Task: estimate the HSE06 on r²SCAN geometries result for a Zn atom (bonded to 4 O; to 3 O without the defect; 2.33 Å from the defect) at an O vacancy holding one H (charge +1; as H on metal; the missing O was bonded to 2 Ga and 1 Zn; nearest metals Ga at 1.7 Å, Ga at 1.9 Å, Zn at 2.3 Å, Ga at 3.6 Å and In at 3.8 Å) in InGaZnO4 (amorphous, low density, 4.75 g/cm³) (remark: such values missed their lab check; a learned potential made the glass).
Answer: QCC C_Q for Zn-67 -32.6 MHz